| formula | symmetry | case | theory | ⁶⁹Ga quadrupole coupling constant [MHz] | spin density integrated over the atom's Voronoi cell [electrons] |
|---|---|---|---|---|---|
| InGaZnO4 | P2/m | Li on Zn's site next to N on O's site, Ga and Zn ordered in rows, charge +3, spin 1/2, on the O site with 2 Ga and 2 Zn at a mean 1.99 Å, about C1 symmetry, nucleus: Ga with 5 O at 1.86 to 2.12 Å, 3.25 Å from the atom with the most spin | r2SCAN on HSE06 geometries | 40.5 | 0.007 |